{"compound": "InSiS3", "space_group": "P-31m, #162", "system": "scheme: MBD-FI, parts: layers", "method": "HSE06+MBD-FI (on r²SCAN+rVV10's structures, with its gain from restacking)", "HSE06 exfoliation energy per unit area with many-body dispersion (MBD-FI) [meV Å⁻²]": 12.1}
{"compound": "CaY5", "space_group": "Cm", "method": "LDA", "G [GPa]": 22, "elastic modulus [GPa]": 55}
{"compound": "Cd2Si2BiP3", "space_group": "C2, #5", "system": "(10-1) facet", "method": "r²SCAN+rVV10", "E_surf [J/m²]": 0.8}
{"compound": "SrNi4O8", "space_group": "R-3m, #166", "method": "r²SCAN+U", "mass density [g/cm^3]": 4.50, "energy relative to competing phases [meV/atom]": 38}
{"compound": "ErInTe2", "space_group": "R-3m, #166", "method": "r2SCAN", "formation enthalpy [eV per atom]": -1.1}
{"compound": "MoSi2-type Ti2Zn", "method": "r²SCAN+rVV10", "total magnetic moment per atom [μB per atom]": 0.0}
{"compound": "Pb3SnO8", "space_group": "P3221", "method": "HSE06", "theoretical bandgap energy [eV]": 1.8}
{"compound": "BiIn2Te3", "space_group": "P-3m1", "method": "RPBE", "remark": "relaxed again to a volume 11% larger than its try's", "E_ads(H) − E_ads(OH) (RPBE) [eV]": -0.05}
{"compound": "rock-salt RbBr", "method": "r²SCAN+rVV10", "theoretical bandgap energy [eV]": 4.9, "experiment": "band gap 7.7 eV (single crystal)"}
{"compound": "AgGaSeS", "space_group": "Cc", "method": "HSE06", "total magnetic moment per atom [μB per atom]": 0.0}
{"compound": "Ca15MgGe16N32", "space_group": "I-4, #82", "system": "(110) facet", "method": "r2SCAN", "E_surf [J/m²]": 1.4}
{"compound": "2H-LiNbS2", "space_group": "P63/mmc, #194", "method": "r²SCANh", "formation enthalpy [eV per atom]": -1.5}